DFT results

Q: What does LAK give for WSnTe4 (space group P-6m2) (remark: doubtful: it includes the strain energy of another functional's geometry)?
A: The ΔHf is 0.21 eV atom⁻¹.

Q: What does DFT (PBEsol) give for B3AlP3As (space group P3m1)?
A: The ΔHf is -0.17 eV atom⁻¹.

Q: What does SevenNet-0 (machine-learned potential) give for LaZnGa (space group P-6m2)?
A: The ΔHf is -0.56 eV atom⁻¹.

Task: estimate the revPBE result for Ti3WCo8 (space group R3m) (remark: doubtful: it includes the strain energy of another functional's geometry).
Answer: ΔHf -0.15 eV atom⁻¹